{"formula": "Zn16Be16Te31S", "sg": "Imm2", "xc": "HSEsol", "enthalpy of formation [eV per atom]": -0.53}
{"formula": "Cu4Ge (121)", "sg": "I4/m", "xc": "r²SCAN", "remark": "on (121), next to Cu", "energy barrier for dissociating gaseous H2 on the surface (r²SCAN) [eV]": 0.428, "r2SCAN final-state (FS) energy of H2 split into neighbouring adsorbates [eV]": -0.72, "r²SCAN transition state energy for dissociative chemisorption of H2 [eV]": 0.43}